Calculated properties

According to HSE06 + SOC, negative charge carriers (e⁻) in Ag$_2$HfO$_6$Te in R3, #146 has a highest power factor over relaxation time (300 K) of 2.6 ×10¹⁰ W/(m K² s), a highest power factor over relaxation time (600 K) of 7.1 ×10¹⁰ W/(m K² s) and a highest power factor over relaxation time (900 K) of 13 ×10¹⁰ W/(m K² s).